Calculated properties

We ran r²SCAN on Zn3BaCs2F12 in R-3m, no. 166 and found that its Fermi-level density of states is 0.23 per eV per atom.
When In3AuSr4 in P4/mmm, no. 123 is calculated with r²SCAN, the Fermi-level density of states is 0.54 per eV per atom.
We ran r2SCAN+rVV10 on Ba6P2SBr2 in C2/m, no. 12 and found that its Fermi-level density of states is 0.43 per eV per atom.
We ran r²SCAN on In5GaSn4 in P4/mmm and found that its crystal density is 7.10 g/cc.
When Cu2AgSiS4 in I-42m, no. 121 is calculated with r²SCAN, the enthalpy of formation is -0.48 eV per atom.
We ran r2SCAN+rVV10 shifted to the HSE06 gap on Zn2Ag2KCl7 in R32, no. 155 and found that its refractive index in the long-wavelength limit is 1.58, its optical permittivity ε_opt is 2.50, its index of refraction at 589 nm is 1.60, its Δn(λ → ∞) is 0.060, its birefringence (λ = 589 nm) is 0.066 and its Abbe value is 37.
We ran r²SCAN on Ac2MnN4 in P21/m and found that its worst-axis resistivity scaling figure of merit ρ_0 × λ is 170 ×10⁻¹⁶ Ω m² and its degree of transport spin polarisation is 100 %.
When Mg4PdZn in I422 is calculated with r²SCAN, the imaginary part of the dielectric constant due to interband transitions at 3 eV is 5.7 and the imaginary part of the dielectric constant due to interband transitions at 5 eV is 2.6.
When MnAg2Cs2Br6 in R-3m, no. 166 is calculated with r2SCAN+U+rVV10, the NN Ag–Br separation is 2.57 Å, the NN Mn–Br separation is 2.68 Å and the NN Cs–Ag separation is 3.63 Å.
When CaCu4Si3 in P4/mmm is calculated with r²SCAN, the small-sphere absorption in water over the 400–700 nm range is 29 μm²/μm³ and the small-sphere absorption in water over the 700–1350 nm range is 4.3 μm²/μm³.
We ran r²SCAN on TlCs5F6 in C2/m, no. 12 and found that its electric field gradient V_zz at Tl is -0.46 ×10²¹ V/m² and its EFG asymmetry parameter η at the Tl site is 0.11.
We ran r²SCAN on NbTiBi3O9 in I4mm, no. 107 and found that its valence-band separation E_v1 − E_v2 is 0.53 eV.
We ran r²SCAN on AuPd3YB in P6/mmm, no. 191 and found that its average volume of yttrium atoms by Bader partitioning is 16.0 Å3, its average volume of palladium atoms by Bader partitioning is 17.7 Å3, its average volume of gold atoms by Bader partitioning is 21.9 Å3 and its average volume of boron atoms by Bader partitioning is 7.1 Å3.
When Hg4Na2K in I4/mmm, no. 139 is calculated with r²SCAN, the L* value is 57, the CIELAB a* is 42, the CIELAB b* is -13 and the C*_ab is 44.
We ran r²SCAN on Mg2SeO3F2 in Pnma, no. 62 and found that its electric field gradient V_zz at Mg is 0.23 ×10²¹ V/m², its EFG asymmetry parameter η at the Mg site is 0.22, its absolute value of the nuclear quadrupole coupling constant of magnesium is 1.09 MHz, its highest nuclear quadrupole resonance frequency of magnesium is 0.324 MHz, its electric field gradient V_zz at Se is -37.9 ×10²¹ V/m² and its EFG asymmetry parameter η at the Se site is 0.00.
When Sn5O6 in P21/c is calculated with r2SCAN+rVV10, the density-of-states mass m_d* for holes is 1.7 m₀, the N_v at 300 K is 5.8e+19 cm^-3 and the valence-band separation E_v1 − E_v2 is 0.04 eV.